Simulation summary

When an In atom (bonded to 5 O at 2.03 to 2.27 Å) in a-InGaZnO4 model prepared by cooling at 270 K/ps (pristine, quenched model 6) is calculated with r²SCAN (remark: such values missed their lab check, which had only other elements; a learned potential made the glass), the quadrupole coupling C_Q of ¹¹⁵In is -238 MHz and the field-gradient asymmetry η is 0.29.